{"formula": "tetragonal Fe₅Ni₂", "sg": "I4/mmm, tetragonal", "case": "(0 0 1) face", "xc": "r2SCAN meta-GGA", "surface energy [J/m2]": 2.23}